Computed values

We ran r2SCAN+SOC on MoSn3S4Te4 (space group Cm, monoclinic) and found that its electronic DOS in a window of about ±0.4 eV centered on the Fermi energy is 0.464 states/eV per atom.